The ligand transfer O* + SO2Cl2 → O-SO2Cl* + Cl*, which hands Cl to a top Hf atom (originally bonded to 6 O) on pristine monoclinic HfO₂(-111) (surface unit cell of 1.31 nm²) was studied in r²SCAN+rVV10 (remark: not checked against measurements; the barrier may be largely the molecule's release from another site; the ligand ends on another atom), where its energy barrier from the adsorbed state equals 0.34 eV, its E_TS − E_separated reactants equals -0.65 eV, its reverse reaction barrier equals 1.96 eV and its overall energy barrier (largest energy rise from any state to any later state) equals 0.34 eV.
A Zn atom (bonded to 5 O at 1.99 to 2.16 Å) in gallium zinc oxide (amorphous, 2 Ga per 1 Zn) (pristine structure from quench run 1) was studied in DFT-r2SCAN (remark: such values missed their lab check; a learned potential made the glass), where its C_Q (e²qQ/h) of ⁶⁷Zn equals 17.7 MHz and its electric-field-gradient (EFG) asymmetry η equals 0.29.
Within ωB97M-V/C-PCM//B3LYP-D4, the Si(OH)F₂-OSiH₃ + OH⁻ + N(CH₃)₄⁺ reaction (aqueous, Si-O cleavage, SiO₂ cluster model) (extra explicit H2O: 3, etchant: 1 mol/L, preassociated, mechanism: associative, path: alternative to lowest found) (remark: this method missed its lab check) is found to have a Gibbs energy of activation at 25 °C taken as the largest increase from the reactants or any preceding minimum of 59.4 kJ mol⁻¹.
cyclo[CH(SiI₂)CHCHCHCH](ads) → C5H5(ads) + SiI₂(ads) over Ni/Si-terminated NiSi (111) was studied in r²SCAN+rVV10//rev-vdW-DF2 (remark: the same calculation in rev-vdW-DF2 missed its lab check), where its E_a from the adsorbed reactant equals 0.61 eV.